Compound; Case; Method; net intrinsic atomic orbital charge of the outer-sphere water molecules [e]
aqueous [Ce(NO3)(H2O)7]²⁺; "capped square antiprismatic, doublet, ligand bound by 2 O; ligand, in any protonation state: nitrate"; ωB97M-V/SMD//B3LYP-D4 with 12 explicit outer waters; 0.63
aqueous [Ti(C3H2O4)(H2O)4]⁺; "octahedral, doublet, ligand bound by 2 carboxyl O; ligand, in any protonation state: malonate"; ωB97M-V/SMD//B3LYP-D4 with 12 explicit outer waters; 0.47
[Co(C5HF6O2)(H2O)4]+ in aqueous media; "octahedral, quartet, ligand bound by 2 carbonyl O; ligand, in any protonation state: hexafluoroacetylacetonate"; ωB97M-V/SMD//B3LYP-D4 with 12 explicit outer waters; 0.29
[Mo(C2H3O2)(OH)3(H2O)2] in aqueous solution; "octahedral, triplet, ligand bound by 1 carboxyl O; ligand, in any protonation state: acetate"; ωB97M-V/SMD//B3LYP-D4 with 12 explicit outer waters; 0.02
aqueous [Ga(C2H3N3)2(OH)(H2O)3]²⁺ ion; "octahedral, singlet, ligand bound by 2 ring N, protonated at ring N ×2; ligand, in any protonation state: 1,2,4-triazole"; ωB97M-V/SMD//B3LYP-D4 with 12 explicit outer waters; 0.44
[MoO(C3H2O4)(H2O)3] in aqueous solution; "octahedral, singlet, ligand bound by 2 carboxyl O; ligand, in any protonation state: malonate"; ωB97M-V/SMD//B3LYP-D4 with 12 explicit outer waters; 0.21